{"formula": "Pd2Zr", "sg": "I4/mmm", "xc": "PBEsol", "length of lattice vector a [Å]": 3.416, "unit-cell edge length c [Å]": 8.612, "crystallographic density D_x [g cm⁻³]": 10.05, "average distance from each atom to its closest neighbor [Å]": 2.793, "experimental value": "a = 3.41 Å (MoSi2 type)"}
{"formula": "β1-trinickel silicide", "case": "ε_[111] = +1.6%, uniaxial", "xc": "PBEsol", "length of lattice vector a [Å]": 3.471, "crystallographic density D_x [g cm⁻³]": 8.108, "average distance from each atom to its closest neighbor [Å]": 2.438, "min. Ni–1NN distance [Å]": 2.438, "longest Ni–neighbour distance in the first coordination sphere [Å]": 2.471, "mean transverse strain ε_trans [%]": -0.370, "experimental value": "unstrained Ni3Si (Pm-3m): density = 7.87 g/cm³; unstrained Ni3Si (L1_2, Pm-3m): a = 3.5 Å"}